Formula & Case & Theory & Remark & Initial-state Ga 1s binding-energy shift (relative to its element's mean in the defect-free film) [eV] & Initial-state Ga 1s binding-energy shift (relative to the same atom without the defect) [eV] \\
\hline
amorphous In-Ga-Zn oxide (In:Ga:Zn = 2:1:1) & Ga atom (bonded to 4 O; 3.64 Å from the defect) at an O vacancy holding two H (charge +2; as one H on metal and a hydroxyl; the missing O was bonded to 3 In and 1 Zn; nearest metals Zn at 1.8 Å, In at 2.1 Å, In at 2.4 Å, In at 2.4 Å and Ga at 3.8 Å) & DFT (r2SCAN) & not checked against measurements; a learned potential made the glass; without the cell's charged background, about 0.2 eV higher per unit of positive charge; with the core hole its sign may differ & -0.24 & 0.15 \\
InGaZnO4 in the amorphous phase & Ga atom (bonded to 5 O; 3.98 Å from the defect) at an O vacancy (charge 0; the missing O was bonded to 1 In, 1 Ga and 1 Zn; nearest metals In at 1.8 Å, Zn at 1.9 Å, Ga at 2.3 Å, In at 2.9 Å and In at 3.5 Å) & DFT (r2SCAN) & not checked against measurements; a learned potential made the glass; with the core hole its sign may differ & 0.15 & 0.04 \\
indium gallium oxide (amorphous, 1 In per 1 Ga) & Ga atom (bonded to 5 O; 3.37 Å from the defect) at interstitial H (charge -1; as H on metal; nearest metals In at 1.9 Å, In at 2.3 Å, In at 2.7 Å, In at 3.2 Å and Ga at 3.4 Å) & DFT (r2SCAN) & not checked against measurements; a learned potential made the glass; usually not the lowest form at this charge; without the cell's charged background, about 0.2 eV higher per unit of positive charge; with the core hole its sign may differ & 0.09 & -0.13 \\
a-In–Ga–Zn–O with cation ratio In:Ga:Zn = 1:3:2 & Ga atom (bonded to 4 O; 3.47 Å from the defect) at an O vacancy (charge 0; the missing O was bonded to 3 Ga; nearest metals Ga at 1.4 Å, Ga at 1.7 Å, Ga at 2.1 Å, Ga at 3.5 Å and Ga at 3.5 Å) & DFT (r2SCAN) & not checked against measurements; a learned potential made the glass; with the core hole its sign may differ & 0.19 & 0.06 \\
Ga2O3 in the amorphous phase & Ga atom (bonded to 5 O; 2.70 Å from the defect) at interstitial H (charge -1; as a hydroxyl; nearest metals Ga at 2.5 Å, Ga at 2.5 Å, Ga at 2.6 Å, Ga at 2.7 Å and Ga at 2.7 Å) & DFT (r2SCAN) & not checked against measurements; a learned potential made the glass; metals trap two of the electrons, and in HSE06 such forms are almost never as stable as charge +1; includes a lasting rearrangement of the glass; without the cell's charged background, about 0.2 eV higher per unit of positive charge; with the core hole its sign may differ & 0.04 & 0.11 \\
a-In–Ga–Zn–O with cation ratio In:Ga:Zn = 5:1:3 & Ga atom (bonded to 4 O; 3.85 Å from the defect) at interstitial H (charge -1; as H on metal; nearest metals In at 1.8 Å, In at 2.3 Å, In at 2.4 Å, Zn at 2.7 Å and In at 3.4 Å) & DFT (r2SCAN) & not checked against measurements; a learned potential made the glass; usually not the lowest form at this charge; includes a lasting rearrangement of the glass; without the cell's charged background, about 0.2 eV higher per unit of positive charge; with the core hole its sign may differ & -0.50 & 0.04 \\
gallium zinc oxide (amorphous, 5 Ga per 1 Zn) & Ga atom (bonded to 5 O; 3.87 Å from the defect) at interstitial H (charge +1; as a hydroxyl; nearest metals Zn at 2.4 Å, Ga at 2.6 Å, Ga at 2.6 Å, Zn at 2.8 Å and Zn at 2.8 Å) & DFT (r2SCAN) & not checked against measurements; a learned potential made the glass; without the cell's charged background, about 0.2 eV higher per unit of positive charge; with the core hole its sign may differ & 0.21 & 0.02 \\
amorphous In-Ga-Zn oxide (In:Ga:Zn = 1:2:1) & Ga atom (bonded to 5 O; 2.60 Å from the defect) at interstitial H (charge -1; as a hydroxyl; nearest metals In at 2.6 Å, Ga at 2.6 Å, In at 2.6 Å, Ga at 2.9 Å and Ga at 3.3 Å) & DFT (r2SCAN) & not checked against measurements; a learned potential made the glass; metals trap two of the electrons, and in HSE06 such forms are almost never as stable as charge +1; includes a lasting rearrangement of the glass; without the cell's charged background, about 0.2 eV higher per unit of positive charge; with the core hole its sign may differ & 0.06 & 0.30 \\
indium gallium oxide (amorphous, 2 In per 1 Ga) & Ga atom (bonded to 6 O; 3.96 Å from the defect) at interstitial H (charge -1; as H on metal; nearest metals In at 1.8 Å, In at 2.2 Å, Ga at 2.3 Å, In at 2.6 Å and Ga at 3.5 Å) & DFT (r2SCAN) & not checked against measurements; a learned potential made the glass; usually not the lowest form at this charge; without the cell's charged background, about 0.2 eV higher per unit of positive charge; with the core hole its sign may differ & -0.17 & -0.06 \\
amorphous Ga-Zn oxide (Ga:Zn = 2:1) & Ga atom (bonded to 4 O; 3.60 Å from the defect) at an O vacancy holding one H (charge -1; as H on metal; the missing O was bonded to 2 Ga and 2 Zn; nearest metals Ga at 1.1 Å, Ga at 1.7 Å, Zn at 2.5 Å, Ga at 3.2 Å and Zn at 3.4 Å) & DFT (r2SCAN) & not checked against measurements; a learned potential made the glass; metals trap two of the electrons, and in HSE06 such forms are almost never as stable as charge +1; includes a lasting rearrangement of the glass; without the cell's charged background, about 0.2 eV higher per unit of positive charge; with the core hole its sign may differ & 0.11 & -0.03 \\
amorphous In-Ga-Zn oxide (In:Ga:Zn = 2:2:1) & Ga atom (bonded to 5 O; 3.38 Å from the defect) at interstitial H (charge -1; as a hydroxyl; nearest metals Ga at 2.4 Å, In at 2.6 Å, In at 2.7 Å, In at 3.2 Å and In at 3.2 Å) & DFT (r2SCAN) & not checked against measurements; a learned potential made the glass; metals trap two of the electrons, and in HSE06 such forms are almost never as stable as charge +1; includes a lasting rearrangement of the glass; without the cell's charged background, about 0.2 eV higher per unit of positive charge; with the core hole its sign may differ & -0.16 & 0.01 \\
a-In–Ga–Zn–O with cation ratio In:Ga:Zn = 1:3:6 & Ga atom (neighbours O at 1.79, 1.89 and 1.90 Å; H at 1.62 Å; nearest metal Zn at 3.10 Å; 1.62 Å from the defect) at an O vacancy holding two H (charge 0; as two H on metals; the missing O was bonded to 1 Ga and 3 Zn; nearest metals Ga at 1.9 Å, Zn at 2.0 Å, Zn at 2.0 Å, Zn at 2.3 Å and Ga at 3.4 Å) & DFT (r2SCAN) & not checked against measurements; a learned potential made the glass; with the core hole its sign may differ & 0.28 & 0.28 \\
a-In–Ga–Zn–O with cation ratio In:Ga:Zn = 4:2:3 & Ga atom (bonded to 4 O; 3.71 Å from the defect) at an O vacancy (charge 0; the missing O was bonded to 1 In, 1 Ga and 2 Zn; nearest metals Ga at 1.7 Å, Zn at 1.9 Å, Zn at 2.0 Å, In at 2.9 Å and Ga at 3.2 Å) & DFT (r2SCAN) & not checked against measurements; a learned potential made the glass; with the core hole its sign may differ & -0.21 & 0.16 \\
amorphous Ga-Zn oxide (Ga:Zn = 1:5) & Ga atom (bonded to 5 O; to 4 O without the defect; 3.64 Å from the defect) at an O vacancy holding one H (charge -1; as H on metal; the missing O was bonded to 2 Ga and 1 Zn; nearest metals Ga at 1.7 Å, Zn at 1.8 Å, Ga at 2.5 Å, Zn at 3.1 Å and Zn at 3.3 Å) & DFT (r2SCAN) & not checked against measurements; a learned potential made the glass; metals trap two of the electrons, and in HSE06 such forms are almost never as stable as charge +1; without the cell's charged background, about 0.2 eV higher per unit of positive charge; with the core hole its sign may differ & -0.08 & -0.32 \\
amorphous Ga-Zn oxide (Ga:Zn = 1:1) & Ga atom (bonded to 4 O; 3.72 Å from the defect) at an O vacancy holding one H (charge +1; as H on metal; the missing O was bonded to 2 Ga and 1 Zn; nearest metals Zn at 1.9 Å, Ga at 2.1 Å, Ga at 2.2 Å, Ga at 3.2 Å and Zn at 3.2 Å) & DFT (r2SCAN) & not checked against measurements; a learned potential made the glass; without the cell's charged background, about 0.2 eV higher per unit of positive charge; with the core hole its sign may differ & 0.07 & -0.03 \\
a-In–Ga–Zn–O with cation ratio In:Ga:Zn = 3:2:1 & Ga atom (with a share of the trapped electrons; neighbours O at 1.88, 1.92 and 1.94 Å; nearest metal In at 2.62 Å; 2.08 Å from the defect) at an O vacancy holding one H (charge -1; as H on metal; the missing O was bonded to 2 In, 1 Ga and 1 Zn; nearest metals Ga at 2.1 Å, In at 2.1 Å, Zn at 2.4 Å, In at 2.5 Å and In at 3.6 Å) & DFT (r2SCAN) & not checked against measurements; a learned potential made the glass; metals trap two of the electrons, and in HSE06 such forms are almost never as stable as charge +1; includes a lasting rearrangement of the glass; without the cell's charged background, about 0.2 eV higher per unit of positive charge; with the core hole its sign may differ & 0.55 & 0.63 \\
indium gallium oxide (amorphous, 1 In per 2 Ga) & Ga atom (neighbours O at 1.87, 1.89 and 1.90 Å; H at 1.55 Å; nearest metal In at 3.02 Å; 1.55 Å from the defect) at interstitial H (charge -1; as H on metal; nearest metals Ga at 1.5 Å, In at 3.0 Å, In at 3.0 Å, Ga at 3.1 Å and Ga at 3.2 Å) & DFT (r2SCAN) & not checked against measurements; a learned potential made the glass; usually not the lowest form at this charge; without the cell's charged background, about 0.2 eV higher per unit of positive charge; with the core hole its sign may differ & 0.17 & -0.19 \\
indium gallium oxide (amorphous, 1 In per 5 Ga) & Ga atom (bonded to 5 O; 2.61 Å from the defect) at an O vacancy holding two H (charge +2; as one H on metal and a hydroxyl; the missing O was bonded to 3 Ga; nearest metals Ga at 2.0 Å, Ga at 2.2 Å, Ga at 2.6 Å, Ga at 3.2 Å and Ga at 3.4 Å) & DFT (r2SCAN) & not checked against measurements; a learned potential made the glass; without the cell's charged background, about 0.2 eV higher per unit of positive charge; with the core hole its sign may differ & -0.06 & 0.08 \\